Calculated properties

Formula & Case & Functional & Remark & Isotropic hyperfine coupling constant of ⁶⁷Zn [MHz] & ⁶⁷Zn anisotropic hyperfine constant b (A∥ = a + 2b) [MHz] \\
\hline
zincite (OZn) & complex formed by Li replacing Zn and Ag replacing Zn, charge 0, spin 1, about Cs symmetry, nucleus: Zn with 4 O at 1.92 to 2.01 Å, 3.34 Å from the atom with the most spin, mean of 2 alike & r2SCAN on HSE06 geometries & the isotropic part lacks core polarization & -5.04 & -0.71 \\